First-principles data

α-cristobalite SiO2(101) with 4.9 single silanols per nm², reaction O-Ni(acac)* + H2 → O-NiH* + Hacac (co-reactant's ligand exchange; following O-H* + Ni(acac)2 → O-Ni(acac)* + Hacac; the grafted Ni is bonded to one O and one OH of the surface), 1.63 nm² cell / transition-state theory on RPBE//r²SCAN+rVV10 (remark: r2SCAN+rVV10 missed its lab check on barriers) / log10 of the gas-surface reaction rate in s⁻¹ per free site at a reactant gas pressure of 1 Torr and 100 °C: -16.8 / log10 of the gas-surface reaction rate in s⁻¹ per free site at a reactant gas pressure of 1 Torr and 200 °C: -12.5 / log10 of the gas-surface reaction rate in s⁻¹ per free site at a reactant gas pressure of 1 Torr and 300 °C: -9.7 / log10 of the gas-surface reaction rate in s⁻¹ per free site at a reactant gas pressure of 1 Torr and 400 °C: -7.8
Si(111)-(2×2) in the adatom/rest-atom reconstruction, adsorbate-free, etch step SF6(g) → 2 F (each on 1 Si) + SF4 (near the surface, with no covalent bond to it), with the surface's Si-Si parted (SF6 breaking its S-F bond), 1.54 nm² cell / transition-state theory on rev-vdW-DF2//r²SCAN+rVV10 (remark: not checked against measurements) / log10 of the rate of passing over the activation barrier in s⁻¹ per available site, gas reactant at 1 Torr, 250 °C: 4.4 / log10 of the rate of passing over the activation barrier in s⁻¹ per available site, gas reactant at 1 Torr, 600 °C: 4.4 / lg(k/s⁻¹) at 25 °C, reactant already adsorbed: 11.6
(0001) surface of α-Al2O3, hydroxylated with 15.3 bridging OH per nm², reaction O-BCl2* + H2O → O-BCl(OH)* + HCl (co-reactant's ligand exchange; following O-H* + BCl3 → O-BCl2* + HCl; the grafted B is bonded to one O of the surface), 1.37 nm² cell / transition-state theory on RPBE//r²SCAN+rVV10 (remark: r2SCAN+rVV10 missed its lab check on barriers; a lower path may exist) / log10 of the pseudo-first-order rate constant (s⁻¹) for reaction of a free site with the gas at 1 Torr and 100 °C: -4.5 / log10 of the pseudo-first-order rate constant (s⁻¹) for reaction of a free site with the gas at 1 Torr and 200 °C: -3.4 / log10 of the pseudo-first-order rate constant (s⁻¹) for reaction of a free site with the gas at 1 Torr and 300 °C: -2.6 / log10 of the pseudo-first-order rate constant (s⁻¹) for reaction of a free site with the gas at 1 Torr and 400 °C: -2.1 / lg(k/s⁻¹) for passage over the barrier from the adsorbed state at 100 °C: 3.3 / lg(k/s⁻¹) for passage over the barrier from the adsorbed state at 200 °C: 5.0
otherwise H-terminated Ge(001)-(2×1), reaction Ge2H6(g) → GeH3* + GeH3* (dissociative adsorption; GeH3 goes to the Ge atom and GeH3 to the Ga atom) at the two atoms of one dimer (bare Ge and bare Ga), 2.56 nm² cell / transition-state theory on rev-vdW-DF2//r²SCAN+rVV10 (remark: r2SCAN+rVV10 missed its lab check on barriers) / log10 of the gas-surface reaction rate in s⁻¹ per free site at a reactant gas pressure of 1 Torr and 300 °C: -0.6 / log10 of the gas-surface reaction rate in s⁻¹ per free site at a reactant gas pressure of 1 Torr and 400 °C: -0.2 / log10 of the gas-surface reaction rate in s⁻¹ per free site at a reactant gas pressure of 1 Torr and 500 °C: 0.1 / common logarithm of the rate constant in s⁻¹ for the adsorbed reactant to cross the barrier at 300 °C: 6.8 / common logarithm of the rate constant in s⁻¹ for the adsorbed reactant to cross the barrier at 400 °C: 7.7 / common logarithm of the rate constant in s⁻¹ for the adsorbed reactant to cross the barrier at 500 °C: 8.3
bare Cu(111) surface, reaction SiHMe3 → SiMe3* + H* (dissociative adsorption), 0.88 nm² cell / transition-state theory on RPBE//r²SCAN+rVV10 (remark: r2SCAN+rVV10 missed its lab check on barriers) / log10 of the gas-surface reaction rate in s⁻¹ per free site at a reactant gas pressure of 1 Torr and 100 °C: -9.2 / log10 of the gas-surface reaction rate in s⁻¹ per free site at a reactant gas pressure of 1 Torr and 200 °C: -7.0 / log10 of the gas-surface reaction rate in s⁻¹ per free site at a reactant gas pressure of 1 Torr and 300 °C: -5.6 / log10 of the gas-surface reaction rate in s⁻¹ per free site at a reactant gas pressure of 1 Torr and 400 °C: -4.5
β-Si3N4(0001) with 6.0 NH2 and 6.0 NH per nm², reaction N-Si(SiCl3)Cl2* + N2H4 → N-Si(SiCl3)Cl(NHNH2)* + HCl (co-reactant's ligand exchange; following N-H* + Si2Cl6 → N-Si(SiCl3)Cl2* + HCl; the grafted Si is bonded to one NH of the surface; SiCl3 = trichlorosilyl), 1.50 nm² cell / transition-state theory on RPBE//r²SCAN+rVV10 (remark: r2SCAN+rVV10 missed its lab check on barriers; a higher saddle may lie on the way) / log10 of the gas-surface reaction rate in s⁻¹ per free site at a reactant gas pressure of 1 Torr and 100 °C: -8.7 / log10 of the gas-surface reaction rate in s⁻¹ per free site at a reactant gas pressure of 1 Torr and 200 °C: -6.5 / log10 of the gas-surface reaction rate in s⁻¹ per free site at a reactant gas pressure of 1 Torr and 300 °C: -5.0 / log10 of the gas-surface reaction rate in s⁻¹ per free site at a reactant gas pressure of 1 Torr and 400 °C: -3.9
H-covered GaN(0001) surface with (2×2) periodicity and N adatoms, reaction Zn(C2H5)2(g) + H* → ZnC2H5* + C2H6(g) (exchange with a surface group; the molecule's C atom bonds to the surface group's H atom, and the rest of the molecule stays on the surface) at a surface N adatom, 1.05 nm² cell / transition-state theory on RPBE//r²SCAN+rVV10 (remark: not checked against measurements; a lower path may exist) / log10 of the gas-surface reaction rate in s⁻¹ per free site at a reactant gas pressure of 1 Torr and 700 °C: -8.2 / log10 of the gas-surface reaction rate in s⁻¹ per free site at a reactant gas pressure of 1 Torr and 900 °C: -6.4 / log10 of the gas-surface reaction rate in s⁻¹ per free site at a reactant gas pressure of 1 Torr and 1100 °C: -5.1
Si0.5Ge0.5(100)-2×1 with one F saturating the dangling bond of each dimer atom, etch step (*Ge)(*Si)(*SiF)GeF + HF(g) → (*Si)(*SiF)GeF2 + *GeH (HF breaking the Ge-Ge back bond), at the Ge that starts bonded to F at 1.75, Si at 2.40, Si at 2.47 and Ge at 2.43 Å, whose 2.43 Å bond breaks, 1.22 nm² cell / transition-state theory on HSE06-D3(BJ)//r²SCAN+rVV10 (remark: r2SCAN+rVV10 missed its lab check on barriers; one random arrangement of the alloy) / log₁₀[r(1 Torr, 25 °C)/s⁻¹] for reaction from the gas phase (r per free site): -20.3 / log₁₀[r(1 Torr, 250 °C)/s⁻¹] for reaction from the gas phase (r per free site): -10.3 / log₁₀[r(1 Torr, 600 °C)/s⁻¹] for reaction from the gas phase (r per free site): -4.9 / log10 of the rate constant in s⁻¹ for passage from the adsorbed state through the TS at 25 °C: -17.6 / log10 of the rate constant in s⁻¹ for passage from the adsorbed state through the TS at 250 °C: -4.7 / log10 of the rate constant in s⁻¹ for passage from the adsorbed state through the TS at 600 °C: 2.2